Q: What does PET-OMat-S (machine-learned potential) give for HgCdSn2Sb4 in I-4?
A: The lowest zone-centre optic mode frequency (negative when imaginary) is 17.53 1/cm.

Task: estimate the r2SCAN+D3(BJ) result for Sb4Se3 in R-3m, No. 166 (uniaxially strained by +2% along [1-100]).
Answer: average transverse strain -0.851 %

Task: estimate the r2SCAN+D3(BJ) result for KNaLiVTe4 in I-4 (remark: without LO-TO splitting).
Answer: highest Γ-point phonon frequency 314 1/cm

Task: estimate the SCAN result for ordered Ga0.2Al0.8P in I-4, No. 82 (remark: doubtful: it includes the strain energy of another functional's geometry).
Answer: E_f -0.69 eV per atom

Task: estimate the r2SCAN+D4 result for ordered In0.5Ga0.25Al0.25Sb in Amm2, No. 38.
Answer: calculated smallest direct gap 0.246 eV

Q: What does PET-MAD-S 1.6 (machine-learned potential) give for HfTi2Pt4As4 in I-42m, No. 121?
A: The average volume per atom is 19.8 Å³ per atom.

Task: estimate the HSE03 result for rhombohedral BaBiO3 (biaxial ε∥ = +2.25%, (11-20) plane) (remark: doubtful: the cells may differ in a second way, such as a distortion that only some of them made, so their differences needn't come from the stated change).
Answer: calculated smallest direct gap 1.603 eV

Q: What does r2SCAN+SOC give for B11 TiAu in P4/nmm, No. 129 ([110]–[001] shear strain: +3.38%)?
A: The density of electronic states g(E) within roughly 0.2 eV on either side of the Fermi level is 0.498 states/eV per atom, the average Fermi velocity is 4.308 10⁵ m/s, the E(ε) − E(0) is 5.449 meV per atom and the stress in shear is 3.136 GPa.

Q: What does PET-OMat-S (machine-learned potential) give for ZrSi2 in Cmcm (at 3 GPa)?
A: The lowest zone-centre optic mode frequency (negative when imaginary) is 156.6 1/cm.

Q: What does OFR2 give for Sr2Cu2CdO2S2 in I4/mmm, No. 139 (constrained to the Sr2Cu2ZnO2S2 lattice)?
A: The density of electronic states g(E) within roughly 0.2 eV on either side of the Fermi level is 0.045 states/eV per atom.

Task: estimate the r²SCAN result for Cd4In6O12Te in I-43m, No. 217.
Answer: mean clamped-ion dielectric constant 4.240, polarization-averaged long-wavelength refractive index 2.059 and optical anisotropy Δn (ne − no) 0.000

Task: estimate the EAM (force field) result for L12-ordered Au3Cu (biaxial ε∥ = -1%, (110) plane) (remark: without LO-TO splitting).
Answer: highest Γ-point phonon frequency 178 1/cm